DFT results

tetragonal ZnRh5 (P4/mmm, #123) by r²SCAN → mean imaginary dielectric constant ε₂ due to interband transitions at wavelengths of 800 to 2500 nm 83
orthorhombic PdLa4Te3 (Cmmm, #65) by r2SCAN+rVV10 → mean imaginary dielectric constant ε₂ due to interband transitions at wavelengths of 800 to 2500 nm 17
orthorhombic InRh2 (Pnma, #62) by r²SCAN → mean imaginary dielectric constant ε₂ due to interband transitions at wavelengths of 800 to 2500 nm 58
orthorhombic AlGe (Cmc2_1, #36) by r²SCAN → mean imaginary dielectric constant ε₂ due to interband transitions at wavelengths of 800 to 2500 nm 3.3